Simulation summary

| Compound | Symmetry | System | Theory | Remark | Result |
|---|---|---|---|---|---|
| m-hafnium(IV) oxide | - | P-on-O substitution (PO), at the O site with 3 Hf neighbors (average distance 2.08 Å), spin moment 1 μB in the +6 charge state and 0 μB in the +5 charge state, with the +5 charge state in a metastable structure | HSE06 hybrid DFT | it has rearranged away from the named sites; one charge is never the lowest (negative U); an unsure charge correction; such energies were too low in their lab check | vertical emission energy if radiative (electron capture at charge +6) 2.14 eV |
| β-trisilicon tetranitride | No. 176 | S-on-N substitution (SN), 3-fold Si-coordinated N site, mean distance 1.73 Å, total magnetic moment 1 μB for q = 0 and 0 μB for q = -1 | r2SCAN meta-GGA | one charge is never the lowest (negative U); such energies were too low in their lab check | vertical emission energy if radiative (electron capture at charge 0) 0.57 eV; vertical photoionization energy (electron release from charge -1) 3.12 eV; vertical emission energy if radiative (hole capture at charge -1) 1.87 eV; vertical photoionization energy (hole release from charge 0) 4.41 eV |
| diamond cubic elemental silicon | - | Ge–vacancy pair (GeSi–VSi), total magnetic moment 0 μB for q = +2 and 1 μB for q = +1 | HISS | such values missed their lab check | vertical emission energy if radiative (electron capture at charge +2) 1.13 eV; vertical photoionization energy (electron release from charge +1) 1.34 eV; vertical emission energy if radiative (hole capture at charge +1) 0.08 eV; vertical photoionization energy (hole release from charge +2) 0.29 eV |